Calculated properties

Calculations on the ligand transfer F* + In(CH3)3 → CH3* + InF(CH3)2, which hands CH3 to a top In atom (originally bonded to 3 O and 3 F) on fluorinated bixbyite In2O3(111), with 3.4 F per nm² (1.78 nm² cell) with r2SCAN+rVV10 yield a q_Bader(F, reacting atom) at the TS of -0.81 e and a q_Bader(C, reacting atom) at the TS of -0.39 e.